DFT results

| crystal | space group | functional | ΔE_f [eV atom⁻¹] |
|---|---|---|---|
| RuIrSe4 | Pmn2_1, no. 31 | r2SCAN+rVV10 | -0.46 |